Calculated properties

Crystal & Space group & Case & Theory & Result \\
\hline
KAgF5 & - & (100) film, about 13 Å thick (on the ordered crystal's own axes) & r2SCAN meta-GGA & vacuum work function 8.83 eV \\
tetragonal SnGe$_{2}$ (001) surface & I4$_{1}$/amd, No. 141 & 13.5 Å film with H-terminated surfaces & DFT (PBEsol) & valence band maximum below the vacuum level 4.45 eV \\